{"formula": "a-In-Zn-O (cation ratio In:Zn = 1:2)", "case": "O atom (bonded to 3 In and 1 Zn; 3.68 Å from the defect) at interstitial H (charge -1; as H on metal; nearest metals Zn at 1.7 Å, Zn at 2.0 Å, In at 2.0 Å, In at 2.8 Å and Zn at 3.3 Å)", "xc": "r2SCAN meta-GGA", "remark": "not checked against measurements; a learned potential made the glass; it may ionize in a larger cell; usually not the lowest form at this charge; without the cell's charged background, about 0.2 eV higher per unit of positive charge; with the core hole its sign may differ", "initial-state O 1s binding energy relative to the average for oxygen in the defect-free film [eV]": -0.47, "initial-state O 1s core-level binding energy shift relative to the same atom in the defect-free structure [eV]": -0.10}
{"formula": "amorphous phase of In-Ga-Zn-O with 2:1:3 cation stoichiometry", "case": "O atom (bonded to 1 In and 2 Zn; 3.08 Å from the defect) at an O vacancy with one H 3.7 Å away (charge +1; as H on metal; the missing O was bonded to 3 In and 2 Zn; the metals nearest to the vacant site are Zn at 2.2 Å, In at 2.2 Å, In at 2.3 Å, In at 2.5 Å and Zn at 2.5 Å)", "xc": "r2SCAN meta-GGA", "remark": "not checked against measurements; a learned potential made the glass; without the cell's charged background, about 0.2 eV higher per unit of positive charge; with the core hole its sign may differ", "initial-state O 1s binding energy relative to the average for oxygen in the defect-free film [eV]": -0.14, "initial-state O 1s core-level binding energy shift relative to the same atom in the defect-free structure [eV]": 0.10}
{"formula": "amorphous In-Ga oxide (In:Ga = 1:1)", "case": "O atom (bonded to 3 In and 1 Ga; 3.51 Å from the defect) at an O vacancy holding two H (charge +2; as one H on metal and a hydroxyl; the missing O was bonded to 3 Ga; nearest metals Ga at 1.9 Å, Ga at 2.0 Å, Ga at 2.4 Å, In at 3.3 Å and Ga at 3.3 Å)", "xc": "r2SCAN meta-GGA", "remark": "not checked against measurements; a learned potential made the glass; without the cell's charged background, about 0.2 eV higher per unit of positive charge; with the core hole its sign may differ", "initial-state O 1s binding energy relative to the average for oxygen in the defect-free film [eV]": 0.04, "initial-state O 1s core-level binding energy shift relative to the same atom in the defect-free structure [eV]": 0.13}
{"formula": "amorphous In-Zn oxide (In:Zn = 1:3)", "case": "O atom (bonded to 2 In and 2 Zn; 2.56 Å from the defect) at an O vacancy holding one H (charge -1; as H on metal; the missing O was bonded to 1 In and 3 Zn; nearest metals In at 1.5 Å, Zn at 1.8 Å, Zn at 1.9 Å, Zn at 2.2 Å and In at 3.3 Å)", "xc": "r2SCAN meta-GGA", "remark": "not checked against measurements; a learned potential made the glass; it may ionize in a larger cell; metals trap two of the electrons, and in HSE06 such forms are almost never as stable as charge +1; without the cell's charged background, about 0.2 eV higher per unit of positive charge; with the core hole its sign may differ", "initial-state O 1s binding energy relative to the average for oxygen in the defect-free film [eV]": 0.29, "initial-state O 1s core-level binding energy shift relative to the same atom in the defect-free structure [eV]": -0.08}
{"formula": "amorphous phase of In-Ga-Zn-O with 2:3:1 cation stoichiometry", "case": "O atom (bonded to 2 Ga and 1 Zn; 3.47 Å from the defect) at an O vacancy holding one H (charge -1; as H on metal; the missing O was bonded to 1 In, 2 Ga and 1 Zn; nearest metals Zn at 1.6 Å, Ga at 2.0 Å, Ga at 2.1 Å, In at 2.5 Å and Ga at 2.9 Å)", "xc": "r2SCAN meta-GGA", "remark": "not checked against measurements; a learned potential made the glass; it may ionize in a larger cell; metals trap two of the electrons, and in HSE06 such forms are almost never as stable as charge +1; without the cell's charged background, about 0.2 eV higher per unit of positive charge; with the core hole its sign may differ", "initial-state O 1s binding energy relative to the average for oxygen in the defect-free film [eV]": -0.57, "initial-state O 1s core-level binding energy shift relative to the same atom in the defect-free structure [eV]": -0.15}
{"formula": "a-Ga-Zn-O (cation ratio Ga:Zn = 5:1)", "case": "O atom (bonded to 2 Ga and 1 Zn; 3.83 Å from the defect) at interstitial H (charge +1; as a hydroxyl; nearest metals Ga at 2.4 Å, Ga at 2.4 Å, Ga at 2.8 Å, Ga at 3.0 Å and Ga at 3.1 Å)", "xc": "r2SCAN meta-GGA", "remark": "not checked against measurements; a learned potential made the glass; without the cell's charged background, about 0.2 eV higher per unit of positive charge; with the core hole its sign may differ", "initial-state O 1s binding energy relative to the average for oxygen in the defect-free film [eV]": 0.31, "initial-state O 1s core-level binding energy shift relative to the same atom in the defect-free structure [eV]": 0.35}
{"formula": "amorphous In-Ga oxide (In:Ga = 2:1)", "case": "O atom (bonded to 4 In; 3.18 Å from the defect) at interstitial H (charge -1; as a hydroxyl; nearest metals In at 2.5 Å, In at 2.6 Å, In at 2.7 Å, Ga at 2.8 Å and Ga at 3.1 Å)", "xc": "r2SCAN meta-GGA", "remark": "not checked against measurements; a learned potential made the glass; metals trap two of the electrons, and in HSE06 such forms are almost never as stable as charge +1; includes a lasting rearrangement of the glass; without the cell's charged background, about 0.2 eV higher per unit of positive charge; with the core hole its sign may differ", "initial-state O 1s binding energy relative to the average for oxygen in the defect-free film [eV]": 0.50, "initial-state O 1s core-level binding energy shift relative to the same atom in the defect-free structure [eV]": 0.61}
{"formula": "a-Ga-Zn-O (cation ratio Ga:Zn = 1:1)", "case": "O atom (bonded to 2 Ga and 1 Zn; 3.01 Å from the defect) at an O vacancy holding two H (charge 0; as two H on metals; the missing O was bonded to 2 Ga and 1 Zn; nearest metals Ga at 1.8 Å, Ga at 2.1 Å, Zn at 2.1 Å, Ga at 3.5 Å and Zn at 3.7 Å)", "xc": "r2SCAN meta-GGA", "remark": "not checked against measurements; a learned potential made the glass; with the core hole its sign may differ", "initial-state O 1s binding energy relative to the average for oxygen in the defect-free film [eV]": 0.47, "initial-state O 1s core-level binding energy shift relative to the same atom in the defect-free structure [eV]": 0.21}